L12 TaIr3 (space group Pm-3m), (111) surface, ending in TaIr3 over TaIr3 | r2SCAN | work function 5.34 eV